{"compound": "Si(100)-(2×1), with one H on each dimer atom", "system": "dicarbonyl(methylcyclopentadienyl)(nitrosyl)molybdenum adsorbed, 1.18 nm² cell", "method": "r2SCAN+rVV10", "shortest distance from the molecule's Mo to the surface's H [Å]": 3.08}
{"compound": "model SiOCH: methylated a-SiO₂, 2.8 Si-CH₃ nm⁻², 1.4 OH nm⁻²", "system": "Mo(C6H6)2 adsorbed, surface cell area 1.45 nm²", "method": "r2SCAN+rVV10", "remark": "one patch of a glass that a learned potential made; the slab may have a lower form", "shortest distance from the molecule's Mo to the surface's H [Å]": 2.73, "net Bader charge of the adsorbed molecule [e]": 0.06}